With HSE06+D3(BJ), we obtain for AlSeCl7 (space group P1) (at 2 GPa) a theoretical smallest direct gap of 4.147 eV.

Calculations on As1 Ge1 Na1 (space group P63mc) (on the lattice of NaGeP) with HSE06 hybrid DFT yield a theoretical smallest direct gap of 2.008 eV.

With HSEsol, we obtain for Al3 As2 P1 (space group I-4m2) a theoretical smallest direct gap of 2.442 eV.

With HSEsol, we obtain for Cd1 Pb2 Se1 Te2 (space group I-4m2) (on the lattice of CdHg2SeTe2) a theoretical smallest direct gap of 0.696 eV.

With r2SCAN meta-GGA, we obtain for I1 O6 Rh1 Sr1 (space group P312) a theoretical smallest direct gap of 2.326 eV.

With HSE06 hybrid DFT, we obtain for SiGe (space group P21) (-3% uniaxial strain along [100], other dimensions held) a theoretical smallest direct gap of 1.383 eV.

With DD-r2SCANH, we obtain for Al2 Se4 Te1 (space group I4/m) (-1% biaxial strain in the (001) plane) a theoretical smallest direct gap of 2.706 eV.

Calculations on Si2C3 (space group C2/m) with HSE06 hybrid DFT yield a theoretical smallest direct gap of 2.460 eV.

With DFT (PBEsol), we obtain for Au1 Cd1 Cs1 Se2 (space group Cmme) (-0.75% biaxial strain in the (001) plane) a theoretical smallest direct gap of 1.939 eV.

With evGW0@r2SCAN, we obtain for Cd2 Mg1 S3 (space group P63mc) a theoretical smallest direct gap of 3.017 eV.

Calculations on Cl1 F1 I1 La1 (space group R3m) (+1.5% biaxial strain in the (0001) plane, other dimensions held) with rVV10 yield a theoretical smallest direct gap of 2.783 eV.

With revM11, we obtain for KNaTl2I4 (space group P2/m) a theoretical smallest direct gap of 7.684 eV.